H in bcc W (at the Σ13 (510)[001] STGB), with 1.3 solute atoms per square nanometre / DFT (PBEsol) (remark: the same calculation in r2SCAN missed its lab check) / segregation energy from its most stable site in bulk W (negative if bound) (most stable site) -1.28 eV